Computed values

Formula	Space group	Theory	Mass density [g/cm3]	Formation energy with respect to competing phases [meV/atom]	Crystal binding energy relative to isolated atoms [eV per atom]	Density of states at the Fermi level [per eV per atom]	measured
B2 IrAl	No. 221	PBE	13.27	-293	6.31	0.21	density = 13.709 g/cm³ (X-ray)